## CoSmGe (space group Pnma)
DFT-r2SCAN results
remark: 4f moments left out
highest magnetic moment on any atom: 1.46 μB
μ0M: 0.00 T
magnitude of the spin polarization at the Fermi level: 0.00 %
energy of the lowest non-ferromagnetic order relative to the ferromagnetic state: -67 meV per magnetic atom

## In₂Ag₅Cl₁₂ (space group P1̄)
DFT-r2SCAN results
remark: the magnetic order is undecided
highest magnetic moment on any atom: 0.20 μB
μ0M: 0.00 T
energy of the lowest non-ferromagnetic order relative to the ferromagnetic state: -1 meV per magnetic atom